Q: What does HSE06 on r2SCAN geometries give for a Zn atom (neighbours O at 1.96, 1.96 and 2.04 Å; H at 1.63 Å; nearest metal Zn at 2.96 Å; 1.63 Å from the defect) at interstitial H (charge -1; as H on metal; nearest metals Zn at 1.6 Å, Zn at 1.7 Å, In at 3.2 Å, In at 3.2 Å and Ga at 3.3 Å) in non-crystalline InGaZnO4 (remark: such values missed their lab check; a learned potential made the glass; usually not the lowest form at this charge; the sign means little, as η is near 1)?
A: The nuclear quadrupole coupling constant C_Q of ⁶⁷Zn is 14.3 MHz and the asymmetry η_Q of the quadrupole coupling tensor is 0.86.

Task: estimate the HSE06 on r2SCAN geometries result for a Zn atom (bonded to 4 O; 3.87 Å from the defect) at an O vacancy holding one H (charge +1; as H on metal; the missing O was bonded to 2 In and 1 Zn; nearest metals In at 2.1 Å, In at 2.1 Å, Zn at 2.2 Å, In at 3.2 Å and Zn at 3.2 Å) in amorphous mixed oxide of indium, gallium and zinc in the atomic proportions 5:1:3 (remark: such values missed their lab check; a learned potential made the glass).
Answer: nuclear quadrupole coupling constant C_Q of ⁶⁷Zn -32.0 MHz

Task: estimate the LAK on r2SCAN geometries result for a Zn atom (bonded to 5 O; 3.03 Å from the defect) at interstitial H (charge +1; as a hydroxyl; nearest metals Ga at 2.5 Å, Zn at 2.6 Å, Zn at 2.6 Å, Ga at 2.7 Å and In at 2.7 Å) in amorphous mixed oxide of indium, gallium and zinc in the atomic proportions 1:1:2 (remark: such values missed their lab check; a learned potential made the glass).
Answer: nuclear quadrupole coupling constant C_Q of ⁶⁷Zn -33.9 MHz

Task: estimate the HSE06 on r2SCAN geometries result for a Zn atom (bonded to 4 O at 1.92 to 2.04 Å) in amorphous In-Ga-Zn oxide (In:Ga:Zn = 4:1:1) (defect-free, quenched sample 1) (remark: such values missed their lab check; a learned potential made the glass).
Answer: nuclear quadrupole coupling constant C_Q of ⁶⁷Zn -17.5 MHz

Q: What does HSE06 on r2SCAN geometries give for a Zn atom (bonded to 4 O; 3.10 Å from the defect) at an O vacancy holding one H (charge +1; as H on metal; the missing O was bonded to 3 In; nearest metals In at 2.0 Å, In at 2.2 Å, In at 2.2 Å, Ga at 3.0 Å and Zn at 3.1 Å) in amorphous mixed oxide of indium, gallium and zinc in the atomic proportions 4:2:3 (remark: such values missed their lab check; a learned potential made the glass)?
A: The nuclear quadrupole coupling constant C_Q of ⁶⁷Zn is 21.8 MHz.

Task: estimate the r2SCAN result for a Zn atom (bonded to 4 O; to 5 O without the defect; 2.61 Å from the defect) at an O vacancy (charge 0; the missing O was bonded to 2 In and 2 Zn; nearest metals In at 1.4 Å, Zn at 2.2 Å, Zn at 2.6 Å, Zn at 2.6 Å and In at 2.7 Å) in amorphous In-Ga-Zn oxide (In:Ga:Zn = 5:1:6) (remark: such values missed their lab check; a learned potential made the glass).
Answer: nuclear quadrupole coupling constant C_Q of ⁶⁷Zn 35.6 MHz and asymmetry η_Q of the quadrupole coupling tensor 0.28

Task: estimate the LAK on r2SCAN geometries result for a Zn atom (bonded to 4 O; 2.27 Å from the defect) at an O vacancy (charge +2; the missing O was bonded to 1 In, 1 Ga and 1 Zn; nearest metals Ga at 1.9 Å, In at 2.1 Å, Zn at 2.3 Å, Zn at 3.2 Å and Zn at 3.3 Å) in amorphous mixed oxide of indium, gallium and zinc in the atomic proportions 1:1:4 (remark: such values missed their lab check; a learned potential made the glass; includes a lasting rearrangement of the glass).
Answer: nuclear quadrupole coupling constant C_Q of ⁶⁷Zn 17.7 MHz

Task: estimate the LAK on r2SCAN geometries result for a Zn atom (bonded to 4 O; 3.31 Å from the defect) at an O vacancy holding two H (charge 0; as two H on metals; the missing O was bonded to 1 In, 1 Ga and 2 Zn; nearest metals Ga at 1.8 Å, Zn at 1.8 Å, Zn at 2.5 Å, In at 2.9 Å and Zn at 3.5 Å) in amorphous mixed oxide of indium, gallium and zinc in the atomic proportions 1:3:6 (remark: such values missed their lab check; a learned potential made the glass; includes a lasting rearrangement of the glass).
Answer: nuclear quadrupole coupling constant C_Q of ⁶⁷Zn 18.7 MHz

Q: What does r2SCAN give for a Zn atom (bonded to 4 O; 2.34 Å from the defect) at interstitial H (charge -1; as a hydroxyl; nearest metals Zn at 2.3 Å, Zn at 2.6 Å, Zn at 2.6 Å, Zn at 2.6 Å and Zn at 2.7 Å) in amorphous In-Zn mixed oxide with a molar In-to-Zn ratio of 1:2 (remark: such values missed their lab check; a learned potential made the glass; it may ionize in a larger cell; metals trap two of the electrons, and in HSE06 such forms are almost never as stable as charge +1)?
A: The nuclear quadrupole coupling constant C_Q of ⁶⁷Zn is -18.6 MHz and the asymmetry η_Q of the quadrupole coupling tensor is 0.47.

Task: estimate the HSE06 on r2SCAN geometries result for a Zn atom (bonded to 5 O; to 4 O without the defect; 3.86 Å from the defect) at an O vacancy holding two H (charge +2; as one H on metal and a hydroxyl; the missing O was bonded to 1 In, 2 Ga and 1 Zn; nearest metals Ga at 1.7 Å, Ga at 2.2 Å, In at 2.4 Å, Zn at 2.5 Å and Zn at 3.6 Å) in amorphous mixed oxide of indium, gallium and zinc in the atomic proportions 1:2:1 (remark: such values missed their lab check; a learned potential made the glass).
Answer: nuclear quadrupole coupling constant C_Q of ⁶⁷Zn -26.0 MHz

Q: What does HSE06 on r2SCAN geometries give for a Zn atom (bonded to 4 O; 2.66 Å from the defect) at interstitial H (charge -1; as H on metal; nearest metals Zn at 1.7 Å, Zn at 1.7 Å, Zn at 2.6 Å, Zn at 2.6 Å and Zn at 2.7 Å) in amorphous In-Zn mixed oxide with a molar In-to-Zn ratio of 1:3 (remark: such values missed their lab check; a learned potential made the glass; usually not the lowest form at this charge)?
A: The nuclear quadrupole coupling constant C_Q of ⁶⁷Zn is 14.7 MHz.

Q: What does HSE06 on r2SCAN geometries give for a Zn atom (bonded to 5 O; to 4 O without the defect; 3.33 Å from the defect) at an O vacancy (charge 0; the missing O was bonded to 3 Ga; nearest metals Ga at 1.4 Å, Ga at 1.6 Å, Ga at 3.3 Å, Zn at 3.3 Å and Zn at 3.3 Å) in amorphous In-Ga-Zn oxide (In:Ga:Zn = 1:3:2) (remark: such values missed their lab check; a learned potential made the glass)?
A: The nuclear quadrupole coupling constant C_Q of ⁶⁷Zn is 28.1 MHz.

Q: What does r2SCAN give for a Zn atom (bonded to 3 O; to 4 O without the defect; 2.55 Å from the defect) at an O vacancy holding one H (charge +1; as H on metal; the missing O was bonded to 2 In and 2 Zn; nearest metals In at 2.1 Å, In at 2.3 Å, Zn at 2.5 Å, Zn at 3.1 Å and In at 3.7 Å) in amorphous mixed oxide of indium, gallium and zinc in the atomic proportions 2:1:2 (remark: such values missed their lab check; a learned potential made the glass; the sign means little, as η is near 1)?
A: The nuclear quadrupole coupling constant C_Q of ⁶⁷Zn is 43.6 MHz and the asymmetry η_Q of the quadrupole coupling tensor is 0.99.

Q: What does LAK on r2SCAN geometries give for a Zn atom (bonded to 4 O; 2.50 Å from the defect) at interstitial H (charge +1; as a hydroxyl; nearest metals Ga at 2.3 Å, Zn at 2.5 Å, Zn at 2.9 Å, In at 3.0 Å and In at 3.1 Å) in amorphous mixed oxide of indium, gallium and zinc in the atomic proportions 2:2:1 (remark: such values missed their lab check; a learned potential made the glass; the sign means little, as η is near 1)?
A: The nuclear quadrupole coupling constant C_Q of ⁶⁷Zn is 12.8 MHz.

Task: estimate the LAK on r2SCAN geometries result for a Zn atom (bonded to 4 O at 1.90 to 2.05 Å) (the higher in coupling of 2 such) in amorphous mixed oxide of indium, gallium and zinc in the atomic proportions 3:1:2 (quenched sample no. 4, free of defects) (remark: such values missed their lab check; a learned potential made the glass).
Answer: nuclear quadrupole coupling constant C_Q of ⁶⁷Zn 25.0 MHz

Task: estimate the HSE06 on r2SCAN geometries result for a Zn atom (bonded to 4 O; to 5 O without the defect; 3.72 Å from the defect) at an O vacancy holding one H (charge +1; as H on metal; the missing O was bonded to 1 In, 1 Ga and 1 Zn; nearest metals Zn at 1.7 Å, In at 2.1 Å, Ga at 2.5 Å, Ga at 3.0 Å and Zn at 3.6 Å) in amorphous mixed oxide of indium, gallium and zinc in the atomic proportions 2:1:1 (remark: such values missed their lab check; a learned potential made the glass; includes a lasting rearrangement of the glass).
Answer: nuclear quadrupole coupling constant C_Q of ⁶⁷Zn -22.8 MHz